First-principles data

At the r2SCAN level, the (101) surface of Li1 Zn12 in I4/mmm shows a r2SCAN-calculated energy of nondissociative adsorption of H2O of -0.75 eV.
According to r2SCAN, the (112) surface of La4 O1 Sb2 in I4/mmm (remark: on (112), with the saddle 0.21 eV below the gas) has a r2SCAN NH3(g) dissociative chemisorption barrier of 0.00 eV.
According to r²SCAN+D4, monoclinic GeAs has an energy cost of exfoliation per unit area (ΔE_exf) of 16.6 meV/Å², a single-layer E_vac − E_VBM (E_vac − EF for a metal) of 5.503 eV, a net magnetic moment per unit area of a freestanding monolayer of 0 μB per nm², a calculated offset of the lowest direct gap above the band gap Eg in a free-standing single layer of 0.10 eV and a calculated band gap increase from bulk to freestanding monolayer of 1.11 eV.
At the r²SCAN+D4 level, P8 S16 Se7 W1 Zn8 in Cm shows a volume per atom of 21 A^3/atom.
At the LDA level, HfTaAlC in P-6m2 shows a net magnetization of 0.0 μB per atom.
At the r2SCAN level, Al1 Ge1 in P21/c shows a volume per atom of 21 A^3/atom.
According to G₀W₀@r²SCAN (with r²SCAN's spin-orbit coupling added), ordered ZnGeAs1.5P0.5 in C2 has a calculated G0W0+SOC direct band gap of 1.31 eV and a calculated energy difference between the lowest direct and fundamental quasiparticle gaps (G₀W₀ including spin–orbit coupling) of 0.00 eV.
At the r2SCAN level, interstitial B in Ni8GeSi7 in P-1 shows a relaxation volume of one B interstitial of 5.3 Å3 and a net spin moment change of the simulation cell after inserting one boron atom of 0.00 μB.
According to the study of a defect (r²SCAN, along one configuration coordinate), cobalt replacing aluminum (Co(Al)) in ordered Ga0.25Al0.75N in Pm has a full width at half-maximum (FWHM) of the defect-related PL band at 300 K of 0.52 eV and a HR factor of the defect of 6.4.
At the r²SCAN+U level, the (0001) surface of Ga4 O9 V2 in P-3c1 shows an energy of adsorption of CO at a metal or metalloid ion site of -0.45 eV.
At the r2SCAN level, Rh2Pd13 in P-1 shows a net magnetization of 0.6 μB per atom.
At the an optimally tuned hybrid (PBE-based) level, Hf1 Pb1 S3 in Pnma shows a short-range HFX fraction αSR (tuned) of 25.0 % and a position variance ⟨r²⟩ − ⟨r⟩² of the tuning Wannier function of 3.94 Å².
According to r2SCAN, B1 Cu1 S1 Se1 in Cc has a volume per atom of 15 A^3/atom.
According to r²SCANh, Al2 Ge1 S1 in I-42d has a calculated band gap of 1.9 eV.
According to HSE06, Ca7 Cd1 Hf12 O32 in Cm has a calculated band gap of 5.8 eV.
Experimentally, NaMgF3 (Pnma) has a density of 3.058 g/cm³ (neighborite, perovskite type, Pcmn, X-ray density). According to r²SCAN+rVV10, orthorhombic perovskite NaMgF3 has a ρ_calc of 3.16 g cm⁻³, a signed distance to the hull of all other phases (positive above) of -26 meV/atom and a cohesive energy of the solid of 4.67 eV atom⁻¹.
At the r2SCAN level, Ba1 La2 Mg1 O5 in Immm shows a volume per atom of 16 A^3/atom.
According to r2SCAN, As1 Rh1 Se1 in P213 has a volume per atom of 18 A^3/atom.
According to r2SCAN, Ni1 Sc2 Si1 in Amm2 has a net magnetization of 0.0 μB per atom.
According to r2SCAN, the (110) surface of LiTiCoSi in F-43m has a r2SCAN-calculated energy of nondissociative adsorption of H2 of -0.06 eV.
At the r2SCAN level, In as a dilute alloying solute in N8 Sc1 Zr6 in Fm-3m shows an In solution enthalpy of 1.88 eV, a heat of solution of indium at its solubility limit of 1.88 eV and a misfit volume of In of 2.2 Å3.
According to HSE06, monazite-type CaSO4 in P21/c has a calculated band gap of 8.2 eV.
At the r²SCAN+U level, the (01-12) surface of Al1 Fe1 Mg2 O24 P6 Ti2 in R3 shows a surface energy of 0.9 J/m².
At the r2SCAN level, As1 Ni1 Ti1 in Pnma shows a volume per atom of 14 A^3/atom.
According to r²SCAN, against HSE06's band edges, an aluminum interstitial (Al(i)) in Ag3 Ge5 P6 in I-43m has a deepest defect energy level (above the VBM or below the CBM, whichever is closer) of 0.33 eV.
At the r2SCAN level, the (110) surface of Al1 La3 Se6 in Cmc21 shows an ionisation energy of 4.9 eV.
According to r2SCAN, a neutral Ti vacancy in Ti5Re24 in I-43m has a ΔM_tot per vacancy of 0.00 μB.
According to r2SCAN, Zr21S8 in I4/m has an equilibrium crystal shape (ECS) elongation of 1.06, an equilibrium morphology flatness of 1, a surface area fraction of the dominant form on the equilibrium crystal shape of 22 %, a ⟨γ⟩_Wulff of 1.60 J/m², a ΔEf (5 nm particle) of -0.778 eV atom⁻¹ and a degree of sphericity of the equilibrium crystal habit of 0.96.
According to HSE06, SnGe2Si in I-42d has a calculated band gap of 1.0 eV.
According to r2SCAN, Ba3 Cu4 Sb4 in C2/m (remark: −0.76 eV on another face) has a ΔE_ads(H2O) at the r²SCAN level of -0.99 eV.
According to RPBE, the (111) surface of Cu1 Sc2 Si3 in Fmmm (remark: on (111), next to Cu, Sc and Si) has a RPBE energy barrier for N2 dissociation from the molecularly adsorbed state of 1.53 eV, a dissociative adsorption barrier of gas-phase N2 (RPBE) of 1.33 eV, a final-state energy EFS for N2 dissociation (adjacent fragments, RPBE) of -0.39 eV and a DFT-RPBE transition state energy for dissociative chemisorption of N2 of 1.333 eV.
According to r2SCAN, the (0001) surface of Gd1 Li1 Te2 in P3m1 has a surface energy of 0.4 J/m².